Calculated properties

Y3PtAl3Si2 in P-62m, hexagonal, (10-10)-oriented surface, slab thickness = 5.9 Å; MS-B86bl; work function Φ 3.0 eV
CdSnSeTe in R3m, rhombohedral, atomically thin sheet, 2-layer; vdW-DF-C09 (remark: doubtful); work function Φ 4.6 eV